Crystal & Space group & System & Theory & WGP ER (λ = 248 nm) [dB] & Wire-grid transmittance T at λ = 248 nm [%] \\
\hline
Ag$_2$HgCl$_5$ & #15 & - & Meep, on r²SCAN+rVV10 with the gap of HSE06 & 4.8 & 81 \\
CuFe$_2$V$_3$O$_{12}$ & #2 & - & Meep, on r²SCAN+U with the gap of HSE06 & 19.8 & 54 \\
SnVO$_4$ & #65 & - & Meep, on r²SCAN+U with the gap of HSE06 & 20.5 & 53 \\
MgVO3 & Cmcm & - & Meep, on r²SCAN with the gap of HSE06 & 2.6 & 84 \\
ReAl$_{12}$ & #204 & - & Meep, on r²SCAN & 25.9 & 61 \\
Mn$_3$WO$_6$ & #148 & - & Meep, on r²SCAN with the gap of HSE06 & 11.5 & 60 \\
Fe$_7$Si$_4$O$_{16}$ & #14 & - & Meep, on r²SCAN+U with the gap of HSE06 & 5.4 & 76 \\
chalcopyrite LiGaTe$_2$ & #122 & gap: G0W0, wavelength: 248, period: 100, width: 30, height: 150 & Meep, on r²SCAN with the gap of G0W0@r²SCAN & 45.5 & 40 \\
Pd & Fm-3m & - & Meep, on r²SCAN & 17.9 & 43 \\
CaTl2Bi & P4/mmm & - & Meep, on r²SCAN+rVV10 & 19.6 & 44 \\
La$_2$ZnSnBi$_3$ & #115 & gap: HSE06, wavelength: 248, period: 100, width: 30, height: 150 & Meep, on PBEsol & 23.2 & 51 \\
Ca2Ir2O7 & Fd-3m & - & Meep, on r²SCAN & 15.0 & 47 \\